{"compound": "CoPt3Al4", "space_group": "Im-3m", "method": "r2SCAN meta-GGA", "E_form [eV/atom]": -0.89}
{"compound": "B2 LuIr", "method": "r2SCAN meta-GGA", "net transport spin polarization along the majority-spin direction [%]": 0.00, "minimum plasma frequency over all directions [eV]": 3.96, "maximum plasma frequency over all directions [eV]": 3.96, "ρλ figure of merit [10⁻¹⁶ Ω m²]": 19.8, "ρ × λ (best axis) [10⁻¹⁶ Ω m²]": 19.8, "resistivity–mean free path product along the least favorable axis [10⁻¹⁶ Ω m²]": 19.8}
{"compound": "LaBiSe4", "space_group": "P4/nmm", "method": "r2SCAN+D4", "mass density [g/cm^3]": 7.32, "formation energy with respect to competing phases [meV per atom]": 95, "density of states at the Fermi energy [per eV per atom]": 0.15}
{"compound": "CsPt2Te3", "space_group": "Pmmn", "system": "(100) face", "method": "r2SCAN+rVV10", "E_vac − EF [eV]": 5.26}
{"compound": "Pt8Ge5As3Se8", "space_group": "P1", "system": "(001) surface", "method": "the study of adsorption in HSE06 (starting from r2SCAN's structures)", "remark": "on one of two sides that nearly tie", "hybrid-DFT (HSE06) adsorption energy for *H [eV]": -0.29, "hybrid-DFT (HSE06) adsorption energy for *S [eV]": 0.93, "HSE06 adsorption energy of H relative to that of S [eV]": -1.22}
{"compound": "Y2ThNi2", "space_group": "C2/m", "method": "r2SCAN meta-GGA", "K0 [GPa]": 65}
{"compound": "Sr4Th8Sn3Bi4Sb5", "space_group": "P3m1", "method": "r2SCAN+rVV10", "mass density [g/cm^3]": 8.02, "formation energy with respect to competing phases [meV per atom]": 15, "atomization energy per atom [eV/atom]": 4.88, "density of states at the Fermi energy [per eV per atom]": 0.21}
{"compound": "Cr8O21", "space_group": "P-1", "method": "r2SCAN+U", "theoretical band gap [eV]": 1.50}
{"compound": "Pt4Zn5", "space_group": "I4/mmm", "method": "r2SCAN meta-GGA", "mass density [g/cm^3]": 14.04, "formation energy with respect to competing phases [meV per atom]": 202, "atomization energy per atom [eV/atom]": 3.73, "density of states at the Fermi energy [per eV per atom]": 0.41}
{"compound": "TiNiB2", "space_group": "Cmcm", "system": "(131) face, nonmagnetic calculation", "method": "r2SCAN meta-GGA", "E_vac − EF [eV]": 4.75}
{"compound": "CaY8Mn7O24", "space_group": "P-1", "method": "r2SCANh", "largest local moment [μ_B]": 3.30, "Js [T]": 0.69, "min(E_non-FM) − EFM [meV per magnetic atom]": 2}
{"compound": "NbReB2", "space_group": "Amm2", "method": "r2SCAN meta-GGA", "mean atomic volume [Å³ per atom]": 10.6}